Simulation summary

According to vdW-DF-cx, the Ga$_{\mathrm{Al}}$ defect in AgZn$_{2}$AlTe$_{4}$ (space group No. 121) (substituted fraction x = 1/4) (remark: doubtful: it includes the strain energy of another functional's geometry) has a substitution energy of 0.34 eV.
At the PBEsol+D3 level, Se3S (space group P1) (remark: doubtful: it includes the strain energy of another functional's geometry) shows a mixing energy relative to Se and S in the C2221 structure of 17.04 meV/atom.
According to HISS, Hg substituting for In (next to 5 In and 6 Pd) in PdIn (space group C2/m) (1 in 15) has a DOS within ~0.4 eV of E$_{F}$ of 0.295 states/eV per atom.
At the PBEsol level, the (100) tetragonal Ba1 Ge2 Pd1 Si1 surface (space group No. 107) (t_film = 9.0 Å) shows a DOS within ~0.2 eV of E$_{F}$ of 0.444 states/eV per atom.